DFT results

According to r2SCAN, Ba<sub>3</sub>Mg<sub>6</sub>Pt<sub>3</sub>Ag<sub>2</sub>Au in Fmm2, No. 42 (under biaxial strain of -3% in the (010) plane) has a longest Au–neighbour distance in the first coordination sphere of 2.804 Å and a strain component in the direction normal to (010) of 3.204 %. According to HSE06+D3, CaAu<sub>2</sub>GeS<sub>2</sub>Se<sub>2</sub> in C2, No. 5 (under biaxial strain of -1.2% in the (100) plane) has a longest Au–neighbour distance in the first coordination sphere of 2.429 Å and a strain component in the direction normal to (100) of 1.641 %. At the r2SCAN level, AuIn2 in Pnma shows a longest Au–neighbour distance in the first coordination sphere of 3.177 Å. At the r2SCAN level, TiAu4 in Pnma (+1.5% biaxial strain in the (001) plane) shows a longest Au–neighbour distance in the first coordination sphere of 3.022 Å and a strain component in the direction normal to (001) of -1.204 %. According to PBEsol, FeCo3Au3 in Cm (+3% uniaxial strain along [100]) has a longest Au–neighbour distance in the first coordination sphere of 2.946 Å and an average lateral strain of -1.130 %.